Computed values

vdW-DF-cx run on CaAl2Ge2 [P-3m1] finished: density = 3.74 g/cm³, energy above competing phases = -96 meV/atom, states at Fermi level = 0.11 per eV per atom